DFT results

Within PBE0-D3(BJ) on r2SCAN+rVV10 geometries, one He atom in CaMgSi2O6 glass (remark: not checked against measurements; a learned potential made the glass; in some cells what the saddle joins is unconfirmed, or the barrier is only a lower bound for its path) is found to have a median permeation activation energy E_P (5 cells, maximum along the most favorable pathway through the glass, measured from the free gas) of 0.86 eV and a median diffusion barrier over 5 cells (highest point on the lowest-barrier path through the glass, relative to the lowest-energy site) of 0.82 eV.

One Ar atom in SnO2 glass (at one cell's bottleneck, in a ring of 5 Sn and 5 O atoms, centred 1.63 Å from the nearest atom of the undisturbed glass, closest contact Ar to O 2.40 Å) was studied in r2SCAN on r2SCAN+rVV10 geometries (remark: not checked against measurements; a learned potential made the glass; bonds of the glass change), where its permeation barrier (highest point on the lowest-barrier path through the glass, relative to the free gas) equals 4.70 eV and its percolation barrier for diffusion through the glass, measured from the deepest site equals 4.31 eV.

Within rev-vdW-DF2 on r2SCAN+rVV10 geometries, one Ar atom in amorphous Sc2O3 (at one cell's bottleneck, in a ring of 4 Sc and 4 O atoms, centred 1.15 Å from the nearest atom of the undisturbed glass, closest contact Ar to O 2.44 Å) (remark: not checked against measurements; a learned potential made the glass; bonds of the glass change; a lower path may be missing) is found to have a permeation barrier (highest point on the lowest-barrier path through the glass, relative to the free gas) of 4.37 eV and a percolation barrier for diffusion through the glass, measured from the deepest site of 3.14 eV.

One H2 molecule in amorphous Zr2Al2O7 (at one cell's bottleneck, centred 1.3 Å from the nearest atom of the undisturbed glass, closest contact H to O 1.61 Å) was studied in r2SCAN+rVV10 (remark: not checked against measurements; a learned potential made the glass; bonds of the glass change; for the intact gas, which may also react with the glass; the gas reacts beyond the saddle), where its permeation barrier (highest point on the lowest-barrier path through the glass, relative to the free gas) equals 2.30 eV, its percolation barrier for diffusion through the glass, measured from the deepest site equals 1.72 eV and its zero-point energy correction to the permeation barrier equals 0.21 eV.

One H2O molecule in La2Si2O7 glass (at one cell's bottleneck, in a ring of 2 La, 3 Si and 5 O atoms, centred 1.29 Å from the nearest atom of the undisturbed glass, closest contact H to O 1.82 Å) was studied in r2SCAN+rVV10 (remark: not checked against measurements; a learned potential made the glass; bonds of the glass change; for the intact gas, which may also react with the glass; a lower path may be missing), where its permeation barrier (highest point on the lowest-barrier path through the glass, relative to the free gas) equals 0.62 eV and its zero-point energy correction to the permeation barrier equals 0.11 eV.

One Cl2 molecule in GeS2 glass (at one cell's bottleneck, centred 2.57 Å from the nearest atom of the undisturbed glass, closest contact Cl to S 2.83 Å) was studied in r2SCAN on r2SCAN+rVV10 geometries (remark: not checked against measurements; a learned potential made the glass; for the intact gas, which may also react with the glass), where its permeation barrier (highest point on the lowest-barrier path through the glass, relative to the free gas) equals 1.04 eV and its percolation barrier for diffusion through the glass, measured from the deepest site equals 1.42 eV.

Within r2SCAN on r2SCAN+rVV10 geometries, one He atom in As2Se3 glass (at one cell's bottleneck, centred 2.32 Å from the nearest atom of the undisturbed glass, closest contact He to As 2.68 Å) (remark: not checked against measurements; a learned potential made the glass) is found to have a permeation barrier (highest point on the lowest-barrier path through the glass, relative to the free gas) of 0.47 eV and a percolation barrier for diffusion through the glass, measured from the deepest site of 0.44 eV.

One He atom in amorphous GeSe2 (at one cell's bottleneck, centred 2.31 Å from the nearest atom of the undisturbed glass, closest contact He to Se 2.67 Å) was studied in rev-vdW-DF2 on r2SCAN+rVV10 geometries (remark: not checked against measurements; a learned potential made the glass), where its permeation barrier (highest point on the lowest-barrier path through the glass, relative to the free gas) equals 0.37 eV and its percolation barrier for diffusion through the glass, measured from the deepest site equals 0.40 eV.

Within rev-vdW-DF2 on r2SCAN+rVV10 geometries, one triplet O2 molecule in HfO2 glass (at one cell's bottleneck, in a ring of 4 Hf and 4 O atoms, centred 1.73 Å from the nearest atom of the undisturbed glass, closest contact O to O 2.17 Å) (remark: not checked against measurements; a learned potential made the glass; bonds of the glass change; the search can miss sites where the gas takes an electron or reacts; for the intact gas, which may also react with the glass; the gas is partly an ion, which semilocal DFT favours; some of the gas's spin passes to the glass; a lower path may be missing; the top is approximate, as no saddle converged) is found to have a permeation barrier (highest point on the lowest-barrier path through the glass, relative to the free gas) of 3.19 eV and a percolation barrier for diffusion through the glass, measured from the deepest site of 2.69 eV.

One triplet O2 molecule in borosilicate glass with four B to 15 Si (modelled as Si30B8O72) (at one cell's bottleneck, in a ring of 6 Si, 2 B and 8 O atoms, centred 2.21 Å from the nearest atom of the undisturbed glass, closest contact O to O 2.47 Å) was studied in PBE0-D3(BJ) on r2SCAN+rVV10 geometries (remark: not checked against measurements; the glass is a bond-switching model; the search can miss sites where the gas takes an electron or reacts), where its permeation barrier (highest point on the lowest-barrier path through the glass, relative to the free gas) equals 0.72 eV and its percolation barrier for diffusion through the glass, measured from the deepest site equals 0.94 eV.

One triplet O2 molecule in amorphous SiOₓ with x = 1.75 (modelled as Si40O70) (at one cell's bottleneck, in a ring of 7 Si and 6 O atoms, centred 2.16 Å from the nearest atom of the undisturbed glass, closest contact O to O 2.48 Å) was studied in PBE0-D3(BJ) on r2SCAN+rVV10 geometries (remark: not checked against measurements; the glass is a bond-switching model; the search can miss sites where the gas takes an electron or reacts), where its permeation barrier (highest point on the lowest-barrier path through the glass, relative to the free gas) equals 0.94 eV and its percolation barrier for diffusion through the glass, measured from the deepest site equals 1.19 eV.

Within PBE0-D3(BJ) on r2SCAN+rVV10 geometries, one Kr atom in amorphous MgSiO3 (at one cell's bottleneck, in a ring of 2 Mg, 3 Si and 5 O atoms, centred 1.69 Å from the nearest atom of the undisturbed glass, closest contact Kr to O 2.57 Å) (remark: not checked against measurements; a learned potential made the glass; bonds of the glass change; counted from a lower form of the glass) is found to have a permeation barrier (highest point on the lowest-barrier path through the glass, relative to the free gas) of 4.05 eV and a percolation barrier for diffusion through the glass, measured from the deepest site of 4.05 eV.